Computed values

formula  space group  theory  ⟨d⟩ from the Pb site to its 3 NNs [Å]
Pb4SSe2Te  Pm  rev-vdW-DF2  3.041